Simulation summary

Task: estimate the PBEsol result for TiSn<sub>3</sub>S<sub>4</sub>Se<sub>4</sub> in R3m.
Answer: formation energy per atom -0.56 eV/atom

Task: estimate the PET-OMAD-S (machine-learned potential) result for Ti<sub>2</sub>AlC MAX phase in P6<sub>3</sub>/mmc.
Answer: formation energy per atom -0.76 eV/atom

Task: estimate the r2SCAN+SOC result for ordered W<sub>0.25</sub>Mo<sub>0.75</sub>C in Imm2 (remark: doubtful: it includes the strain energy of another functional's geometry).
Answer: formation energy per atom -0.21 eV/atom

Q: What does PBE give for a 2D sheet of ordered W<sub>0.5</sub>Mo<sub>0.5</sub>Se<sub>1.5</sub>Te<sub>0.5</sub> in C2/m (layer count 1) (remark: doubtful: it includes the strain energy of another functional's geometry)?
A: The formation energy per atom is -0.46 eV/atom.

Task: estimate the PBE result for PtPd<sub>2</sub>NiGe<sub>4</sub> in Pm (remark: doubtful: it includes the strain energy of another functional's geometry).
Answer: formation energy per atom -0.40 eV/atom

Q: What does PBE give for CdHgS2 in Pmn21?
A: The formation energy per atom is -0.42 eV/atom.

Q: What does PBEsol give for ordered Mg<sub>0.75</sub>Hg<sub>0.25</sub>Te in P-43m?
A: The formation energy per atom is -0.65 eV/atom.

Task: estimate the LAK result for a 2D sheet of Mo<sub>2</sub>WTe<sub>6</sub> (remark: doubtful: it includes the strain energy of another functional's geometry).
Answer: formation energy per atom -0.09 eV/atom

Q: What does SCAN give for Ag<sub>3</sub>ClF<sub>2</sub> in I4/mmm (remark: doubtful: it includes the strain energy of another functional's geometry)?
A: The formation energy per atom is -0.92 eV/atom.

Q: What does PBE give for TiNiSi2 in Pmn21?
A: The formation energy per atom is -0.55 eV/atom.

Task: estimate the LDA result for Cd<sub>3</sub>Br<sub>5</sub>Cl in Cm.
Answer: formation energy per atom -1.35 eV/atom

Task: estimate the PET-MAD-S 1.6 (machine-learned potential) result for InPN<sub>2</sub> in P3m1 (remark: doubtful: it includes the strain energy of another functional's geometry).
Answer: formation energy per atom 0.26 eV/atom